DFT results

C14H14Au2Cl2FeO2 [P-1]
functional: r2SCAN+rVV10
per-atom electron population of the occupied C(2p) states: 2.8
normalized first moment of the occupied C 2p projected density of states about the VBM: -5.46 eV
per-atom electron population of the occupied O(2p) states: 4.0
normalized first moment of the occupied O 2p projected density of states about the VBM: -5.88 eV
per-atom electron population of the occupied Cl(3p) states: 5.6
normalized first moment of the occupied Cl 3p projected density of states about the VBM: -2.05 eV

Cs2Ga2TeS3 [Cm]
functional: r2SCAN+rVV10
per-atom electron population of the occupied Cs(5p) states: 6.0
normalized first moment of the occupied Cs 5p projected density of states about the VBM: -8.00 eV
per-atom electron population of the occupied Ga(4s) states: 1.0
normalized first moment of the occupied Ga 4s projected density of states about the VBM: -6.95 eV
per-atom electron population of the occupied Ga(4p) states: 1.8
per-atom electron population of the occupied Te(5s) states: 1.7

K2Sm2USe6 [#12]
functional: r2SCAN+rVV10
per-atom electron population of the occupied Se(4p) states: 4.7
normalized first moment of the occupied Se 4p projected density of states about the VBM: -2.21 eV

TiFeRuGa [I-4m2]
functional: r2SCAN
per-atom electron population of the occupied Ti(3d) states: 2.8
centroid of the occupied Ti 3d PDOS (EF = 0): -2.19 eV
per-atom electron population of the occupied Fe(3d) states: 6.8
centroid of the occupied Fe 3d PDOS (EF = 0): -2.09 eV
per-atom electron population of the occupied Ru(4d) states: 7.5
centroid of the occupied Ru 4d PDOS (EF = 0): -2.57 eV

Ca7Sn6 [#62]
functional: r2SCAN
per-atom electron population of the occupied Sn(5s) states: 1.6
centroid of the occupied Sn 5s PDOS (EF = 0): -6.90 eV
per-atom electron population of the occupied Sn(5p) states: 3.7
centroid of the occupied Sn 5p PDOS (EF = 0): -1.55 eV

LaPdSn2 [#11]
functional: r2SCAN
per-atom electron population of the occupied La(5d) states: 2.1
centroid of the occupied La 5d PDOS (EF = 0): -2.17 eV
per-atom electron population of the occupied La(4f) states: 0.2
centroid of the occupied La 4f PDOS (EF = 0): -1.47 eV
per-atom electron population of the occupied Pd(4d) states: 9.3
centroid of the occupied Pd 4d PDOS (EF = 0): -3.56 eV

AmOI [P4/nmm]
functional: r2SCAN+rVV10
per-atom electron population of the occupied Am(6d) states: 1.3
centroid of the occupied Am 6d PDOS (EF = 0): -3.85 eV
per-atom electron population of the occupied Am(5f) states: 6.3
centroid of the occupied Am 5f PDOS (EF = 0): -0.86 eV
per-atom electron population of the occupied O(2p) states: 4.7
centroid of the occupied O 2p PDOS (EF = 0): -4.01 eV

Y3Cu3Al [#12]
functional: r2SCAN
per-atom electron population of the occupied Y(4d) states: 2.1
centroid of the occupied Y 4d PDOS (EF = 0): -1.82 eV
per-atom electron population of the occupied Cu(3d) states: 9.7
centroid of the occupied Cu 3d PDOS (EF = 0): -3.37 eV
per-atom electron population of the occupied Al(3p) states: 2.6
centroid of the occupied Al 3p PDOS (EF = 0): -2.51 eV

CoPO4 [Cmcm]
functional: r2SCAN+U
per-atom electron population of the occupied Co(3d) states: 6.8
normalized first moment of the occupied Co 3d projected density of states about the VBM: -4.78 eV
per-atom electron population of the occupied P(3p) states: 1.0
normalized first moment of the occupied P 3p projected density of states about the VBM: -5.34 eV
per-atom electron population of the occupied O(2p) states: 5.0
normalized first moment of the occupied O 2p projected density of states about the VBM: -3.16 eV

BaZrI6 [#12]
functional: r2SCAN+rVV10
per-atom electron population of the occupied Ba(5p) states: 6.0
normalized first moment of the occupied Ba 5p projected density of states about the VBM: -12.70 eV
per-atom electron population of the occupied Zr(4d) states: 2.6
per-atom electron population of the occupied I(5p) states: 5.4
normalized first moment of the occupied I 5p projected density of states about the VBM: -1.51 eV

Cs2NaAsO4 [#11]
functional: r2SCAN
per-atom electron population of the occupied O(2p) states: 5.1
normalized first moment of the occupied O 2p projected density of states about the VBM: -1.41 eV

PrIrGe2 [Immm]
functional: r2SCAN
per-atom electron population of the occupied Ge(4p) states: 2.7
centroid of the occupied Ge 4p PDOS (EF = 0): -3.11 eV

Ba6Nd2Ti4O17 [#194]
functional: r2SCAN
per-atom electron population of the occupied Ba(5p) states: 5.9
normalized first moment of the occupied Ba 5p projected density of states about the VBM: -11.13 eV
per-atom electron population of the occupied Nd(5d) states: 1.4
normalized first moment of the occupied Nd 5d projected density of states about the VBM: -2.80 eV
per-atom electron population of the occupied Ti(3d) states: 2.1
normalized first moment of the occupied Ti 3d projected density of states about the VBM: -2.73 eV

Fe3Ni13 [#38]
functional: r2SCAN
per-atom electron population of the occupied Fe(3d) states: 6.6
centroid of the occupied Fe 3d PDOS (EF = 0): -3.34 eV
per-atom electron population of the occupied Ni(3d) states: 8.8
centroid of the occupied Ni 3d PDOS (EF = 0): -2.37 eV

La6IrBr10 [#2]
functional: r2SCAN+rVV10
per-atom electron population of the occupied Br(4p) states: 5.3
normalized first moment of the occupied Br 4p projected density of states about the VBM: -5.08 eV

LaTiO2N [Imma]
functional: r2SCAN
per-atom electron population of the occupied La(5d) states: 1.2
normalized first moment of the occupied La 5d projected density of states about the VBM: -3.30 eV
per-atom electron population of the occupied La(4f) states: 0.2
normalized first moment of the occupied La 4f projected density of states about the VBM: -2.12 eV
per-atom electron population of the occupied Ti(3d) states: 2.0
normalized first moment of the occupied Ti 3d projected density of states about the VBM: -3.77 eV